Computed values

| formula | symmetry | case | method | remark | result |
|---|---|---|---|---|---|
| MoSi₂N₄ homobilayer, layers parallel, sliding from AbBcBbA BcCaCcB into AbBcBbA CaAbAaC stacking | - | out-of-plane pressure of 4 GPa, stacking labeled bottom to top, anions in uppercase | DFT-LDA | the same calculation in r2SCAN+rVV10 missed its lab check | domain wall width w_shear (FK model) 4.89 nm |
| a-GeS₂ | - | one Ne atom, most favorable site in one cell, center to nearest glass atom 3.21 Å before insertion, shortest contact after insertion 3.21 Å for Ne–S | r2SCAN on r2SCAN+rVV10 geometries | not checked against measurements; a learned potential made the glass | solution energy E_sol (gas-phase reference, negative = bound) -0.04 eV |
| SiC (carborundum) | F4̄3m | Be substituting for Si at the Si-core Lomer edge dislocation, Burgers vector 1/2⟨110⟩, line along ⟨110⟩, glide plane (001), core structure: 5/7 ring, one defect per 12.3 Å of line | HSE06 on r2SCAN geometries | not checked against measurements; the crystal between the cell's cores is strongly sheared | equilibrium charge state q at the dislocation core for E_F = E_VBM + E_g/2 0.00 e; most stable charge state in the bulk with the Fermi level at mid-gap -1 e; Fermi level above the bulk VBM at which the defect at the core changes between charge states 0 and -1 1.26 eV; Fermi level above the bulk VBM at which the defect at the core changes between charge states -1 and -2 1.87 eV; 0/-1 charge-state transition energy in the bulk crystal, away from the dislocation, referenced to the bulk valence band edge 0.25 eV; -1/-2 charge-state transition energy in the bulk crystal, away from the dislocation, referenced to the bulk valence band edge 1.24 eV |
| AlH₂(N(CH₃)₂)(a) → AlH(N(CH₃)₂)(a) + H(a) on NiAl (100) with Al termination | - | - | harmonic transition-state theory on RPBE//rev-vdW-DF2 | - | decadic logarithm of the forward rate coefficient in s⁻¹ at 200 °C 9.9; decadic logarithm of the forward rate coefficient in s⁻¹ at 300 °C 10.5; decadic logarithm of the forward rate coefficient in s⁻¹ at 400 °C 11.0; log10 of the backward rate constant in site⁻¹ s⁻¹ at 300 °C and unit coverages 10.1; log10 of the reaction probability per incident gas molecule at 300 °C 0.0 |
| Si/Ce co-substituted Pca2₁ Hf₀.₅Zr₀.₅O₂ (Si on 3.12% of cation sites, Ce on 3.12% of cation sites) | - | σ = 0, Hf₁₅Zr₁₅SiCeO₆₄ SQS (one configuration), homogeneous P reversal through P4_2/nmc | r2SCAN+rVV10 | the tetragonal structure is distorted | volume per cation site (TS) 33.86 Å^3; computed band gap E_g (at the transition state) 2.39 eV |
| H loss from CH₃CH₂C* to give CH₃CHC* and H* on the Si-terminated (210) facet of HfSi (axis convention b < c < a) | - | - | optB88-vdW//rev-vdW-DF2 | the same calculation in rev-vdW-DF2 missed its lab check | E_a from the adsorbed reactant 0.58 eV |
| amorphous In-Ga-Zn-O (In:Ga:Zn = 2:1:1) | - | Zn atom (bonded to 5 O; 3.78 Å from the defect) at an O vacancy (charge 0; the missing O was bonded to 2 In, 1 Ga and 1 Zn; nearest metals Ga at 2.2 Å, Zn at 2.2 Å, In at 2.3 Å, In at 2.6 Å and In at 3.0 Å) | HSE06 on r2SCAN geometries | such values missed their lab check; a learned potential made the glass; includes a lasting rearrangement of the glass; the sign means little, as η is near 1 | ⁶⁷Zn NQCC (C_Q) -26.8 MHz |
| gas-phase formation of TaCl₂I₃ and HCl from TaCl₃I₂ and HI by protonolysis | - | - | ωB97X-D3(BJ) | - | singlet TS entropy relative to isolated reactants (T = 298 K, p = 1 bar) -154.8 J/(mol K); ZPVE term in the enthalpy barrier for the singlet channel with respect to infinitely separated reactants -2.8 kJ/mol |
| reaction Al(Me-amd)(C2H5)2* → Al(C2H5)2* + Me-amd* on Al/Cu-terminated η2-CuAl(001) (axes b < c < a) | - | Me-amd: N,N'-dimethylacetamidinate | RPBE//rev-vdW-DF2 | - | E_a from the adsorbed reactant 0.25 eV; apparent activation barrier, referenced to the gas-phase reactant 0.31 eV |
| HfO₂ (hafnium(IV) oxide) | - | O recoil, monoclinic (baddeleyite), β = 99° with a < b < c, 3-coordinated by Hf, N = 192, T = 0 K, recoil direction d = [0.28 -0.91 -1], 45° from the direction to a bonded neighbour, 0.3 Å miss distance from the O atom 2.5 Å ahead | r2SCAN molecular dynamics | - | peak kinetic energy of the most energetic secondary recoil for a primary recoil of 42.8 eV 20.9 eV |
| C | Fd-3m | Al on C's site next to N on C's site, in its lowest form at each charge | r2SCAN meta-GGA | - | lowest principal value of the elastic dipole tensor for q = +1, E_F = E_VBM (positive = expansive) 22.4 eV; elastic dipole P_mid (intermediate eigenvalue, positive for outward expansion of the crystal), charge +1, E_F = VBM 28.0 eV; maximum principal elastic dipole, charge +1, E_F − E_VBM = 0 (positive for expansion) 30.6 eV |
| product complex of the gas-phase protolysis Ru(acac)2(CO)2 + HCl → Ru(acac)Cl(CO)2 + Hacac | - | singlet; Hacac: acetylacetone (enol), acac: acetylacetonate | PBE0-D3(BJ)//ωB97X-D3(BJ) | not checked against measurements | H_rel (298 K, separated reactants as zero) -46.9 kJ/mol |
| CaSi₂ (calcium disilicide) | R3̄m | N in an interstitial position complexed with a Ca vacancy, in a hole beside the vacant site | r2SCAN + defect scattering theory | not checked against measurements; less reliable, as a host atom has left its site; probably only metastable against splitting into two defects | average residual resistivity per at.% over crystal directions, dilute limit 67.9 μΩ cm per at.%; specific residual resistivity along the a axis (dilute limit) 46.5 μΩ cm per at.%; out-of-plane (c-axis) residual resistivity per at.%, dilute limit 111 μΩ cm per at.% |
| BP (space group F-43m) doped with 6.7×10²⁰ cm⁻³ S occupying 1.56% of the P sublattice | - | neutral dopants in a periodic supercell, undoped r2SCAN lattice parameters, without SOC | LAK on r2SCAN geometries | not checked against measurements | computed undoped host band gap 1.768 eV |
| N₂H₄ decomposition (N₂H₄* → 2 NH₂*) on Rh(211) predosed with 1.7 EtCp per nm² | - | slab cell with a surface area of 1.78 nm² | harmonic transition-state theory on RPBE//rev-vdW-DF2 | any barrier to entering the layer is left out | log10 of the reactive sticking probability at 300 °C, assuming no blocking by the layer -0.3 |
| clean RuO₂(110) surface with an adsorbed Bi_6 cluster | - | unreacted on the surface | r2SCAN+rVV10 | this method missed its lab check; a larger cell may hold a lower, longer shape; the slab's magnetism may be an artefact | total energy difference, heaped or upright configuration minus flat-lying configuration 0.85 eV |
| bare Si(100)-p(2×2) with buckled dimers | - | reaction Si(OEt)4 → Si(OEt)3* + OEt* (dissociative adsorption), A_cell = 1.18 nm² | rev-vdW-DF2//r2SCAN+rVV10 | r2SCAN+rVV10 missed its lab check on barriers | reaction barrier with respect to the adsorbed initial state 0.35 eV; transition-state energy relative to the separated reactants -1.23 eV; backward energy barrier 1.31 eV; overall energy barrier (largest rise from any state to a subsequent one) 0.35 eV |
| gaseous Hf2(C6H15NSi)2(NMe2)4 in the saturated vapor over solid Hf2(C6H15NSi)2(NMe2)4 (C6H15NSi has SMILES CC(C)(C)[Si](C)(C)[N-2]) | - | molecular crystal, space group P21/c, 2 formula units per primitive cell | PBE0-D4//rev-vdW-DF2 | the same calculation in rev-vdW-DF2 missed its lab check on differences between like compounds; melting and decomposition are ignored; this method overstates metal-organics' vapor pressures, on average over tenfold | equilibrium mole fraction at the temperature corresponding to a vapor pressure of 1 mmHg 1 |
| amorphous InGaO_x (In/Ga = 1/5) | - | In atom (bonded to 5 O at 2.06 to 2.21 Å), sample 5, generated by quenching, no defect introduced | r2SCAN with semicore states | such values missed their lab check, which had only other elements; a learned potential made the glass | quadrupole coupling constant C_Q of ¹¹⁵In -235 MHz |
| amorphous In-Ga-Zn oxide (In:Ga:Zn = 5:1:3) | - | O atom (bonded to 2 In and 2 Zn; 3.28 Å from the defect) at an O vacancy (charge +2; the missing O was bonded to 2 In and 1 Ga; nearest metals In at 1.4 Å, In at 2.5 Å, Zn at 2.9 Å, Ga at 3.0 Å and Zn at 3.3 Å) | r2SCAN meta-GGA | not checked against measurements; a learned potential made the glass; includes a lasting rearrangement of the glass; without the cell's charged background, about 0.2 eV higher per unit of positive charge; with the core hole its sign may differ | initial-state O 1s core-level binding energy shift relative to the O average in the defect-free film -0.06 eV; O 1s binding energy shift in the initial-state approximation, relative to the same atom without the defect -0.23 eV |
| wurtzite gallium mononitride | - | Na on the Ga site, defect conc. 1E20/cm3, q = +1, 3 unpaired e⁻, directional avg., excl. free-carrier scattering | HSE06 (partly with r2SCAN force constants) + T-matrix and Boltzmann transport | the same calculation in r2SCAN missed its lab check on dopants that give free carriers; the defect's scattering is probably a little low; leaves out scattering by the defect's spin or reorientation; the change in the bonds probably reaches beyond the atoms calculated; from a small supercell, whose images affect the defect strongly | lattice thermal conductivity κ_L at room temperature for a boundary mean free path of 20 nm 15.0 W/mK; lattice thermal conductivity κ_L at room temperature for a boundary mean free path of 100 nm 28.6 W/mK; lattice thermal conductivity κ_L at room temperature for a boundary mean free path of 1000 nm 47.2 W/mK |
| amorphous Al2O3 on amorphous InGa3Zn2O8 | - | Zn atom (bonded to 4 O at 1.88 to 2.22 Å; 2.3 Å from the defect's centre; 1.5 Å into the amorphous InGa3Zn2O8 from the interface) at interstitial H (charge +1; 0.9 Å into the amorphous InGa3Zn2O8 from the interface) in a stack | PBEsol ΔSCF on HSE06 geometries | atoms' shifts narrowly missed their lab check; one small model of the interface | Zn 2p binding energy shift relative to the average inside the defect-free amorphous InGa₃Zn₂O₈ 0.95 eV; Zn 2p initial-state shift with respect to the average binding energy in the interior of the amorphous InGa₃Zn₂O₈ without the defect 0.82 eV; Zn 2p CLS, screening part (ref. mean line inside defect-free a-InGa₃Zn₂O₈) 0.13 eV |
| single Y adatom supported on a MoTe₂ monolayer sheet | - | - | HSE06//r2SCAN+rVV10 | the same calculation in r2SCAN+rVV10 missed its lab check on barriers | lowest hopping diffusion barrier 0.214 eV |
| BaTiO3 | P4mm | (110) surface, tetragonal perovskite structure, 16.8 Å slab, a cut that shares one atomic plane's atoms between the two sides, with O outermost on both sides, reconstructed in a cell of 6.96 × 6.96 Å at 107°, for the outermost O atom | r2SCAN meta-GGA | in r2SCAN the structure is unstable, or nearly so, even before it's strained; may depend on the slab's thickness | Bader effective charge Q -1.19 e; nearest O–Ti separation 1.76 Å |